compound; system; functional; remark; result
Si0.5Ge0.5(100), with OH on each dimer's Si and H on its Ge, on alternate sides of the row; reaction Ge-H* + BuSH → Ge-SBu* + H2 (BuSH = butanethiol), A = 1.22 nm² per cell; optB88-vdW//r²SCAN+rVV10; "not checked against measurements; one random arrangement of the alloy"; "reaction energy from the separated reactants to the adsorbed products -1.05 eV; ΔE_r for non-interacting reactants going to non-interacting products -0.97 eV; energy of desorption of the volatile product 0.08 eV"
amorphous SiBCN containing 8 atomic percent hydrogen (modeled as Si28B24N54C8H10); reaction Si-C + H2 → Si-H + H-C of one molecule with one Si-C bond, one bond chosen as representative, 1.96 Å long, coordination 3 N + 1 C at the attacked Si and 1 B + 3 Si at the leaving C, angles to the bond at that C 80°, 108°, 134°; rev-vdW-DF2 on r²SCAN+rVV10 geometries; "the same calculation in r2SCAN+rVV10 missed its lab check on reaction energies; the glass is a bond-switching model; other bonds change too; this glass's gap and easiest reactions may be those of defects"; energy change on reaction, starting from the free gas and the gas-free glass (negative when favoured) 0.63 eV
Si(100)-(2×1), with one Br on each dimer atom; etch step (*Si)2(*SiBr)SiBr + H(g) → Si-H-Si, with the radical bridging the two atoms whose bond has parted (H• breaking the Si-Si dimer bond), 1.18 nm² cell; HSE06-D3(BJ)//r²SCAN+rVV10; "not checked against measurements; its electronic state is in doubt"; reaction energy referenced to the separated reactants -0.69 eV
dissociation of adsorbed BH2Cl into adsorbed BHCl and H on Mo(321); -; RPBE//rev-vdW-DF2; not checked against measurements; ΔE of reaction with adsorbates at infinite separation -0.14 eV
methylated amorphous SiO2 (a model of SiOCH), with 2.8 Si-CH3 and 1.4 OH per nm²; reaction O-H* + SiH3(NSi2H6) → O-SiH2(NSi2H6)* + H2, 1.45 nm² cell; optB88-vdW//r²SCAN+rVV10; "not checked against measurements; one patch of a glass that a learned potential made; the slab may have a lower form"; "reaction energy from the separated reactants to the adsorbed products -1.67 eV; ΔE_r for non-interacting reactants going to non-interacting products -1.59 eV; energy of desorption of the volatile product 0.08 eV"
dissociation of adsorbed CHNH2 into adsorbed CNH2 and H on the Hf/N-terminated HfN(100) surface; -; RPBE//rev-vdW-DF2; "not checked against measurements; the program warned about an electronic state"; ΔE of reaction with adsorbates at infinite separation 0.49 eV
reaction Ru(hfac)2* → Ru(CF3C(O)CC(CF3)O)(hfac)* + H* on Ru(0001); hfac: hexafluoroacetylacetonate; optB88-vdW//rev-vdW-DF2; this method puts whole depositions too far uphill; ΔE of reaction with adsorbates at infinite separation 0.20 eV
the reaction Al(CH3)2(Cp)* → Al(CH3)(Cp)* + CH3* on Al/Ir-terminated IrAl(110); -; r²SCAN+rVV10//rev-vdW-DF2; this method puts whole depositions too far uphill; ΔE of reaction with adsorbates at infinite separation -0.24 eV
*Al(C2H5)F2 → *AlF2 + *C2H5 on the Al-terminated (100) facet of RuAl; -; rev-vdW-DF2; this method puts whole depositions too far uphill; ΔE of reaction with adsorbates at infinite separation 0.75 eV
the reaction RuCl* → Ru* + Cl* on Ru/Si-terminated CsCl-type RuSi(110); -; r²SCAN+rVV10//rev-vdW-DF2; this method puts whole depositions too far uphill; ΔE of reaction with adsorbates at infinite separation 0.69 eV
the reaction Rh(CH2CHCH2)3* + O* → Rh(CH2CHCH2)2(CH2CHCH)* + OH* on Rh(211); -; RPBE//rev-vdW-DF2; this method puts whole depositions too far uphill; ΔE of reaction with adsorbates at infinite separation -0.50 eV
amorphous Si3N4 with surface densities of 4.3 NH2 and 4.3 NH per nm²; reaction NH2* + ethanedithiol → C2H5S2* + NH3 (ethanedithiol = 1,2-ethanedithiol), A = 1.16 nm² per cell; rev-vdW-DF2//r²SCAN+rVV10; "not checked against measurements; its edge-sharing tetrahedra may be unusually reactive; one patch of a glass that a learned potential made; the gaseous product is hardly bound there; the slab has a lower form"; reaction energy from the separated reactants to the adsorbed products 0.05 eV
loss of hydrogen to the surface, cyclo[CH2CH2CHCHCH2CHCHCH]* → cyclo[CH2CHCHCHCH2CHCHCH]* + H*, on Al-terminated θ-CuAl2(001); -; optB88-vdW//rev-vdW-DF2; not checked against measurements; ΔE of reaction with adsorbates at infinite separation 0.23 eV
conversion of adsorbed Ti(NH)Br3 to adsorbed Ti(HBr)NBr2 on the N/Ti-terminated TiN(100) surface; -; optB88-vdW//rev-vdW-DF2; "this method puts whole depositions too far uphill; a bond is so stretched that an adsorbate may be little more than its pieces"; ΔE of reaction with adsorbates at infinite separation 2.31 eV
reaction Rh(C2H4)2(Cp)* → Rh(C2H4)(Cp)* + C2H4* on Si-terminated MnP-type RhSi(011) (axes b < a < c); -; r²SCAN+rVV10//rev-vdW-DF2; this method puts whole depositions too far uphill; ΔE of reaction with adsorbates at infinite separation -1.84 eV
SiH3Cl* → SiH3* + Cl* on the Si-terminated C54-TiSi2(111) surface; -; r²SCAN+rVV10//rev-vdW-DF2; "not checked against measurements; a pose with a barely broken bond is lower"; ΔE of reaction with adsorbates at infinite separation -0.40 eV
a-Ta2O5 (4.7 OH/nm²) bearing O-MoF5* from O-H* + MoF6 → O-MoF5* + HF; reaction MoF5* + H2 → MoHF4* + HF, A = 1.27 nm² per cell; optB88-vdW//r²SCAN+rVV10; "not checked against measurements; one patch of a glass that a learned potential made; the gaseous product is hardly bound there; the precursor's own reaction is doubtful; the slab has a lower form"; reaction energy from the separated reactants to the adsorbed products 1.13 eV
the reaction CHCHCHCCCHO* → CCHCHCCCHO* + H* on Ir(211); -; r²SCAN+rVV10//rev-vdW-DF2; not checked against measurements; ΔE of reaction with adsorbates at infinite separation -0.50 eV
amorphous HfO2 with 6.7 OH per nm²; "reaction [C2H3O2]* + Hf(MeCp)2Me2 → Me* + [C2H3O2]Hf(MeCp)2Me* (Hf(MeCp)2Me2 = dimethylbis(methylcyclopentadienyl)hafnium) at a full inhibitor layer of acetic acid (bound by AcOH + OH* → C2H3O2* + H2O; 6.7 per nm²), 1.19 nm² cell"; HSE06-D3(BJ)//r²SCAN+rVV10; "not checked against measurements; one patch of a glass that a learned potential made; other bonds change too"; reaction energy from the separated reactants to the adsorbed products 0.88 eV
amorphous organosilica (SiCOH) with a quarter of its siloxane linkages replaced by Si-CH2-Si (represented by Si32C16O48H32); reaction Si-C + HF → Si-F + H-C of one molecule with one Si-C bond, one bond chosen as representative, 1.86 Å long, coordination 2 O + 2 C at the attacked Si and 2 H + 2 Si at the leaving C, angles to the bond at that C 108°, 110°, 118°; r²SCAN on r²SCAN+rVV10 geometries; "the same calculation in r2SCAN+rVV10 missed its lab check on reaction energies; the glass is a bond-switching model"; energy change on reaction, starting from the free gas and the gas-free glass (negative when favoured) -0.74 eV
bare W(110); "reaction Hf(NMe2)4 → C8H23HfN4* + H* (by C-H scission; Hf(NMe2)4 = tetrakis(dimethylamido)hafnium) at a full inhibitor layer of butanoic acid (bound by nPrCOOH → C4H7O* + O* + ½ H2; 4.0 per nm²), 1.48 nm² cell"; rev-vdW-DF2//r²SCAN+rVV10; "not checked against measurements; a product has no bond to the surface, and might desorb"; reaction energy from the separated reactants to the adsorbed products -0.11 eV
the reaction Sc(Me-amd)* → Sc* + Me-amd* on Al/Sc-terminated Al3Sc(111); Me-amd: N,N'-dimethylacetamidinate; r²SCAN+rVV10//rev-vdW-DF2; this method puts whole depositions too far uphill; ΔE of reaction with adsorbates at infinite separation 1.11 eV
N–O bond cleavage (NO* → N* + O*) on the Si termination of hexagonal MoSi2(10-11); -; r²SCAN+rVV10//rev-vdW-DF2; not checked against measurements; ΔE of reaction with adsorbates at infinite separation -2.42 eV
a-Al2O3 with a surface OH coverage of 7.2 per nm²; "reaction iPrOH → OiPr* + H* (by O-H scission; iPrOH = isopropanol), A = 1.11 nm² per cell"; rev-vdW-DF2//r²SCAN+rVV10; "not checked against measurements; one patch of a glass that a learned potential made; the product is barely a minimum; the slab has a lower form"; reaction energy from the separated reactants to the adsorbed products -0.56 eV
reaction SiCl2N(CH3)2* → N(CH3)2* + SiCl2* on Si-terminated IrSi(011) (axes b < a < c); -; r²SCAN+rVV10//rev-vdW-DF2; not checked against measurements; ΔE of reaction with adsorbates at infinite separation 0.25 eV
the reaction SiCH3* + H* → CH4* + Si* on Cu(111); -; rev-vdW-DF2; not checked against measurements; ΔE of reaction with adsorbates at infinite separation 0.38 eV
CHOH* → COH* + H* on the Si-terminated TaSi2(10-12) surface; -; RPBE//rev-vdW-DF2; "not checked against measurements; the surface itself rearranges"; ΔE of reaction with adsorbates at infinite separation -0.06 eV
otherwise clean Si(001)-2×1, with one Sb atom as the first atom's partner in its dimer; reaction H* + H* → H2(g) (recombinative desorption) at neighbouring atoms of two dimers in one row (Si-H and Si-H), 2.36 nm² cell; rev-vdW-DF2//r²SCAN+rVV10; "not checked against measurements; a bare dimer is flat rather than buckled in some state"; "reaction energy to the separated products 1.86 eV; reaction energy with products still adsorbed 1.99 eV; energy required to desorb the gaseous product -0.13 eV"
organosilicate glass (SiCOH) with one methyl group to each Si (modelled as Si22C22O33H66); reaction Si-O + HCl → Si-Cl + H-O of one molecule with one Si-O bond, at one 1.64 Å bond picked for a low transition state, with the attacked Si bonded to O at 1.61, O at 1.64, O at 1.64 and C at 1.84 Å, and the leaving O to 2 Si at an angle of 127° to the bond; r²SCAN on r²SCAN+rVV10 geometries; "the same calculation in r2SCAN+rVV10 missed its lab check on reaction energies; the glass is a bond-switching model"; energy change on reaction, starting from the free gas and the gas-free glass (negative when favoured) 0.35 eV
the reaction CH2CCH* → CHCCH* + H* on Si-terminated CoSi2(111); -; r²SCAN+rVV10//rev-vdW-DF2; not checked against measurements; ΔE of reaction with adsorbates at infinite separation 0.26 eV
Cu2O(100) with 5.6 bridging OH per nm² (a model of copper's native oxide); "reaction [C2H3O2]* + MoCl5 → Cl* + [C2H3O2]MoCl4* at a full inhibitor layer of acetic acid (bound by AcOH + OH* → C2H3O2* + H2O; 5.6 per nm²), 1.43 nm² cell"; r²SCAN+rVV10; not checked against measurements; reaction energy from the separated reactants to the adsorbed products -1.35 eV
Si36N22C28H54 model of a-SiCN:H at 39 at% H; reaction Si-C + H2O → Si-OH + H-C of one molecule with one Si-C bond, one reaction site picked for a low-lying product, bond length 1.89 Å, first shell of the attacked Si: 1 H, 1 N and 2 C, of the leaving C: 1 H and 3 Si at 90°, 110° and 146° to the bond; rev-vdW-DF2 on r²SCAN+rVV10 geometries; "the same calculation in r2SCAN+rVV10 missed its lab check on reaction energies; the glass is a bond-switching model"; energy change on reaction, starting from the free gas and the gas-free glass (negative when favoured) -1.97 eV